DFT results

Calculations on a (110)-oriented surface of InZnPt [No. 216] (film 10.9 angstroms in thickness) with r²SCAN (remark: doubtful: the k-mesh, or the interpolation on it, may be too coarse) yield a density of states within about 0.2 eV of the Fermi level of 0.432 states/eV per atom.

Calculations on a (001) film of BiMnSe$_2$Br (approximately 13 Å thick, with In on the outermost Bi sites) with r²SCAN yield a density of states within about 0.2 eV of the Fermi level of 0.206 states/eV per atom, a spin polarisation near the Fermi level of 94.68 % and a largest spin moment on one atom of 4.362 μB.

Calculations on Nb$_2$ZrC$_3$ [No. 71] with r²SCAN yield a density of states within about 0.2 eV of the Fermi level of 0.306 states/eV per atom.

Calculations on ordered Ga$_{0.8}$Al$_{0.2}$P$_{0.2}$Sb$_{0.8}$ [No. 160] with r²SCAN yield a density of states within about 0.2 eV of the Fermi level of 0.030 states/eV per atom.

Calculations on Ca6PdBi2 [P-62m] with r²SCAN+SOC yield a density of states within about 0.2 eV of the Fermi level of 0.661 states/eV per atom.

With DFT-LDA, we obtain for a (11-20) film of VO (about 9 Å thick, with Se for the outermost O) a density of states within about 0.2 eV of the Fermi level of 0.796 states/eV per atom and a largest spin moment on one atom of 0.000 μB.

With r²SCAN+D3(BJ), we obtain for ordered InP$_{0.25}$Sb$_{0.75}$ [No. 160] a density of states within about 0.2 eV of the Fermi level of 0.037 states/eV per atom.

Calculations on a (100) film of AuTi (≈14-Å-thick layer) with HSE12s yield a density of states within about 0.2 eV of the Fermi level of 0.486 states/eV per atom, a spin polarisation near the Fermi level of 1.08 % and a largest spin moment on one atom of 1.282 μB.